First-principles data

When a surface Mo atom (bonded to 10 Mo, and to 2 C and Co of the adsorbate; 0.2 Å above the adsorbate-free surface's top heavy atom) beside intact adsorbed dicobalt hexacarbonyl tert-butylacetylene on bare Mo(110) (coverage 0.65 per nm²) is calculated with r2SCAN on r2SCAN+rVV10 geometries (remark: partly dissociated, with a bond stretched by over 18%), the Bader charge of Mo (ground state) is 0.36 e and the Bader charge of Mo (with the core hole, counting its charge) is -0.09 e.